DFT results

compound	system	functional	remark	result
wurtzite-structure AlN with an overall cation-site Y fraction of 16.7% and the dopants filling adjacent cation layers along c in turn	stress-free, Al40Y8N48 cell	r²SCAN+rVV10	the same calculation in HSE06 missed its lab check	theoretical band gap (counting any defect levels) 3.29 eV
layered hexagonal (held flat) AlN with Y on 16.7% of the cation sites	stress-free, one quasi-random Al40Y8N48 cell	HSE06 on r²SCAN+rVV10 geometries	this method missed its lab check	theoretical band gap (counting any defect levels) 3.29 eV
wurtzite GaN alloyed with Ca and Ti at 16.7% and 16.7% of the cation sites, respectively	(0001) film at -2% biaxial strain, one quasi-random Ga32Ca8Ti8N48 cell	LDA	the same calculation in HSE06 missed its lab check	theoretical band gap (counting any defect levels) 1.40 eV
P21/c ZrO2 with 6.25% of the cations replaced by K, charge-balanced by O vacancies at 4.69% site concentration	stress-free, one quasi-random Zr30K2O61 cell	HSE06	not checked against measurements	theoretical band gap (counting any defect levels) 5.00 eV
zincblende GaN with 33.3% Dy cation substitution	stress-free, one quasi-random Ga32Dy16N48 cell	r²SCAN+rVV10	the same calculation in HSE06 missed its lab check; 4f levels left out	theoretical band gap (counting any defect levels) 2.16 eV
wurtzite GaN alloyed with Be and Si at 25% and 25% of the cation sites, respectively	stress-free, one quasi-random Ga24Be12Si12N48 cell	r²SCAN+rVV10	the same calculation in HSE06 missed its lab check	theoretical band gap (counting any defect levels) 3.18 eV
Y/F co-substituted TiO2 (α-PbO2 type, 8 f.u., 1 Y replacing Ti and 1 F replacing O)	lowest arrangement found, stress-free, space group P1	HSE06 on r²SCAN+rVV10 geometries	not checked against measurements; the α-PbO2-type cell is partly reconstructed; the α-PbO2-type cell's phonons weren't tested	theoretical band gap 4.29 eV
(001) TiO2/GeO2 SL (anatase)	1 and 1 cation planes in turn, stress-free, space group I-4m2	PBEsol	not checked against measurements	theoretical band gap 2.51 eV